Computed values

tetragonal AgCuHgGeSe4 (space group No. 82) | r²SCAN+rVV10 | elastic shear modulus 17 GPa | elastic modulus (E) 47 GPa